hexagonal VSi2 (vanadium disilicide) (space group No. 180), cleavage along the (10-11) plane, C40 structure, corrugated separation plane with 0.03 Å interdigitation of the two halves, Si on top on both faces by PBEsol on rescaled r2SCAN geometries (remark: not checked against measurements; may be of another magnetic state) → relaxed cleavage energy (sum over both faces, 1×1 cell) 4.72 J m-2
gaseous AlMe(OAc), name: (acetato)(methyl)aluminium by binary-encounter-Bethe (BEB) theory on G0W0 levels//ωB97X-D3(BJ) (remark: not checked against measurements) → total electron-impact ionization cross section at 8 eV 0.125 Å², total electron-impact ionization cross section at 10 eV 0.523 Å², total electron-impact ionization cross section at 12 eV 0.977 Å², total electron-impact ionization cross section at 15 eV 2.23 Å², total electron-impact ionization cross section at 20 eV 5.14 Å², total electron-impact ionization cross section at 30 eV 9.49 Å²
single Sr atom on a suspended 1T-PtSe2 monolayer containing a single Pt vacancy by RPBE on r2SCAN+rVV10 geometries (remark: the same calculation in r2SCAN+rVV10 missed its lab check; the atom pulls one of the sheet's from its place) → transition-state energy for penetration relative to the free atom -2.57 eV, energy change from an adatom on the pristine sheet to the transition state for crossing the sheet -0.87 eV
tellurobismuthite (bismuth telluride), substitutional Re on the Bi site by HSE06 hybrid DFT → dNN(Re–Te) at q = +1 2.74 Å, Re off-site displacement, q = +1 0.28 Å, dNN(Re–Te) at q = 0 2.73 Å, Re off-site displacement, q = 0 0.30 Å
beta-Ga2O3 (space group C2/m), C on O's site next to interstitial H, on the O site with 3 Ga neighbours at a mean 1.91 Å, net spin 0 μB at charge +3 and 1 μB at charge +2, in a metastable form at charge +3 by r2SCAN meta-GGA (remark: it has rearranged away from the named sites; one charge is never the lowest (negative U); from an extrapolated curve; such values missed their lab check) → relaxation energy in charge state +2, from the equilibrium geometry of charge state +3 3.20 eV
fluorine interstitial close to the amorphous Al2O3/amorphous InGaZn4O7 interface, a-Al2O3, 0.3 Å from interface 1, bonding 2 Al (charge +3) / 1 Al + 1 Zn (charge -1) by HSE06 hybrid DFT (remark: one site in one model; a metastable level; the glass itself may hold the carrier; this method missed its lab check; includes rebonding) → vertical defect level above the valence band edge of amorphous InGaZn4O7, charge state 0 to -1 2.52 eV, reorganization energy in the final charge state, q = 0 → -1 1.64 eV, mass-weighted distortion ΔQ (0/-1) 4.4 amu^½ Å
the gas-phase dissociation AsMe2(OtBu) → AsMe(OtBu) + CH3 by ωB97M-V//ωB97X-D3(BJ) (remark: not checked against measurements) → 0 K bond dissociation energy 2.69 eV
interstitial H near the interface of amorphous La2O3 on amorphous SiO2, 4.0 Å into the amorphous La2O3 from interface 1, bonded to 1 O at charge +2, bonded to 2 La at charge -1, Fermi level at the VBM of amorphous La2O3, against H2 molecules by HISS (remark: one site in one model; not checked against measurements) → formation energy of the defect with charge q = +1 -3.94 eV